r2SCAN meta-GGA gives tetragonal ScTiPd<sub>4</sub>Al<sub>2</sub> (space group P4/mmm, no. 123) a stiffness matrix element C<sub>11</sub> of 233 GPa, a stiffness matrix element C<sub>12</sub> of 99.5 GPa, a stiffness matrix element C<sub>13</sub> of 137 GPa, a stiffness matrix element C<sub>33</sub> of 186 GPa, a stiffness matrix element C<sub>44</sub> of 59.5 GPa and a stiffness matrix element C<sub>66</sub> of 29.6 GPa. r2SCAN+rVV10 predicts that monoclinic Cs<sub>2</sub>AcBiSe<sub>4</sub> (space group P2/m, no. 10) has a Bader volume averaged over Cs sites of 39.1 Å3, a Bader volume averaged over Bi sites of 25.1 Å3, a Bader volume averaged over Ac sites of 26.0 Å3 and a Bader volume averaged over Se sites of 39.4 Å3. r2SCAN meta-GGA gives monoclinic Zr<sub>3</sub>Fe<sub>2</sub>Si<sub>4</sub> (space group C2/m, no. 12) an average volume per atom of 15.6 Å³/atom. r2SCAN+rVV10 predicts that triclinic C<sub>14</sub>H<sub>18</sub>O<sub>3</sub> (space group P1, no. 1) has a shortest H–O bond length of 0.98 Å, a shortest C–H bond length of 1.08 Å, a smallest carbon–carbon separation d<sub>min</sub> of 1.33 Å and a shortest C–O bond length of 1.42 Å. r2SCAN meta-GGA predicts that MgNbCoIr (space group F-43m) has a ħω_p (intraband, unscreened) of 2.68 eV, a lowest plasmon excitation energy of 15.87 eV, a solar energy absorption of an opaque layer of 47 %, a daylight transmittance of a 10 nm film of 16 % and a mean interband ε″ (800–2500 nm) of 27. r2SCAN meta-GGA predicts that tetragonal YMg<sub>2</sub>Pd<sub>9</sub> (space group P4/mmm, no. 123) has a ħω_p (intraband, unscreened) of 4.47 eV, a smallest principal value of unscreened ħω_p of 4.16 eV, a solar energy absorption of an opaque layer of 40 %, a daylight transmittance of a 10 nm film of 22 %, a hyperbolic bandwidth of 0.00 eV and a mean interband ε″ (800–2500 nm) of 27. r2SCAN meta-GGA predicts that cubic RhPtSi (space group F-43m, no. 216) has an optical absorption per unit volume of a small spherical particle in water between 400 and 700 nm of 22 μm²/μm³ and an optical absorption per unit volume of a small spherical particle in water between 700 and 1350 nm of 6.1 μm²/μm³. r2SCAN+rVV10 shifted to the HSE06 gap gives orthorhombic K<sub>2</sub>AgPSe<sub>4</sub> (space group Fddd, no. 70) a long-wavelength index of refraction of 2.20, an electronic dielectric constant of 4.82, a refractive index n (λ = 589 nm) of 2.34, a long-wavelength birefringence of 0.131, a birefringence at 589 nm of 0.148 and a direct optical absorption onset E<sub>onset</sub> at 1 μm⁻¹ of 2.65 eV. r2SCAN meta-GGA gives Mg2NiRhP2 (space group Ibam) a total magnetic moment per atom of 0.00 Bohr magnetons per atom. HSE06 hybrid DFT gives Ra2AmSbO6 (space group R-3m) a theoretical minimum direct band gap of 2.71 eV. r2SCAN meta-GGA predicts that tetragonal Hf<sub>3</sub>Pt<sub>12</sub>Zn (space group P4/mmm, no. 123) has a B<sub>0</sub> of 244 GPa. r2SCAN meta-GGA gives M'-gadolinium tantalate a shear modulus μ of 74.4 GPa, a Young's modulus of elasticity of 193 GPa, a Poisson's ratio σ of 0.30, a theoretical density of 8.81 g/cm^3, a K of 154 GPa and a Ranganathan–Ostoja-Starzewski anisotropy index of 0.28. r2SCAN meta-GGA predicts that tetragonal Zr<sub>4</sub>GaSi (space group P4/mcc, no. 124) has a ħω_p (intraband, unscreened) of 3.64 eV, a smallest principal value of unscreened ħω_p of 3.24 eV, a lowest plasmon excitation energy of 17.09 eV, a solar energy absorption of an opaque layer of 44 %, a daylight transmittance of a 10 nm film of 26 % and a hyperbolic bandwidth of 0.00 eV. r2SCAN + spin-orbit coupling gives orthorhombic Ni<sub>3</sub>Pt<sub>2</sub> (space group Fdd2, no. 43) a magneto-crystalline anisotropy energy density K<sub>MCA</sub> of 0.63 MJ/m³, an E<sub>MCA</sub> of 0.084 meV per magnetic atom, a magnetocrystalline anisotropy field μ₀H_A of 2.7 T, a magnetic hardness parameter √(K/(μ₀M_s²)) of 1.52, an upper bound on (BH)_max of 69 kJ/m³ and a spin magnetization μ₀M of 0.59 T. r2SCAN meta-GGA predicts that cubic YbIr (space group Pm-3m, no. 221) has an average Bader charge of Yb of 1.47 e and an average Bader charge of Ir of -1.47 e. r2SCAN meta-GGA gives Ho2CoGa8 (space group P4/mmm) (remark: metallic, and in good metals electrons carry most of the heat) a Pugh's ratio B/G of 1.64, a longitudinal sound velocity v<sub>L</sub> of 4.41 km s⁻¹, a shear wave velocity of 2.56 km s⁻¹, an average speed of sound of 2.84 km s⁻¹, a characteristic Debye temperature Θ of 326 K and a minimum phonon thermal conductivity of 0.79 W m-1 K-1.